PBEsol predicts that randomly placed Pd atoms on Co sites in CoSi2 (Fm-3m) (12.1 per 100 lattice sites, or 36% of the Co sites) has a typical spacing from one palladium atom to the closest other palladium atom of 3.83 Å, a typical distance d(Pd–Co) to the closest Co atom of 3.82 Å, a typical distance d(Pd–Si) to the closest Si atom of 2.43 Å, a typical spacing from one cobalt atom to the closest other cobalt atom of 3.79 Å, a typical distance d(Co–Si) to the closest Si atom of 2.28 Å and a typical spacing from one silicon atom to the closest other silicon atom of 2.58 Å.